DFT results

At the DFT-HSE06 level, PbSiCSn (space group Pmm2) (remark: doubtful: it includes the strain energy of another functional's geometry) shows a formation energy from the elements of 0.72 eV atom⁻¹.